Task: estimate the r2SCAN+rVV10 result for RhIrCl$_6$ (C2, no. 5).
Answer: in-plane electron effective mass 5.0 m_e, electron effective mass m$_n$* (density of states) 5.7 m_e, electron effective density of states (Nc) at 300 K 3.4e+20 per cm³, E$_{CB2}$ − E$_{CB1}$ 0.10 eV, hole effective mass 2.9 m_e and in-plane hole effective mass 2.6 m_e